Calculations on the gas-phase dissociative ionization e⁻ + EtSH → CH2SH + CH3⁺ + 2 e⁻ (parent molecule: ethanethiol) with B2GP-PLYP-D3(BJ)//ωB97X-D3(BJ) (remark: not checked against measurements) yield a thermodynamic threshold energy at 0 K of 13.22 eV.
Calculations on the initial uptake of tetrakis(dimethylamido)molybdenum with no inhibitor on amorphous Si3N4 with 4.3 NH2 and 4.3 NH per nm² versus amorphous SiO2 with 4.1 OH per nm² (precursor at 10 Pa) with transition-state theory on optB88-vdW//r²SCAN+rVV10 (no better than guessing on published processes) (remark: r2SCAN+rVV10 missed its lab check on sticking probabilities; first steps on ideal surfaces, not a film's selectivity; one patch of a glass that a learned potential made; the reference surface relaxed to a lower form; the slab has a lower form; this approach missed its lab check on selectivity; uptake on SiO2 may be too high) yield a difference in log10 uptake rate between Si3N4 and SiO2 (150 °C, first minus second) of -3.6, a difference in log10 uptake rate between Si3N4 and SiO2 (250 °C, first minus second) of -4.2 and a difference in log10 uptake rate between Si3N4 and SiO2 (350 °C, first minus second) of -4.6.
With PBEsol ΔSCF on r²SCAN+rVV10 geometries, we obtain for a Cl atom (in Cl4Mo; bonded to Mo, and to Mo of the surface) of reacted MoCl5 (split into Cl4Mo (on Mo and O) and Cl (on Mo)) on half-monolayer (2×1) phase of O in triply coordinated sites on Mo(110) (coverage 0.89 × 10¹⁴ cm⁻²) (remark: its lab check passed, but had no case like this; other products may be lower) a binding energy of the Cl 2p3/2 photoemission line (zero at the Fermi level, calibrated using one measured line) of 198.76 eV.
With r²SCAN+rVV10, we obtain for the reaction Si-O + H2O → Si-OH + H-O of one molecule with one Si-O bond in P-doped amorphous SiO2 (PSG) with eight Si atoms for every P atom (simulation cell Si32P4O74) (one 1.6 Å bond taken as typical, in a 161° Si–O–Si linkage with 4 O on the attacked Si and 2 Si on the leaving-group O, once the product has formed) (remark: the glass is a bond-switching model) a net atomic charge on the attacked Si (Bader) of 3.26 e, an AIM charge on the departing oxygen atom of -1.46 e, a Bader charge of the oxygen from the molecule of -1.45 e and a Bader charge on the transferred H atom of 0.65 e.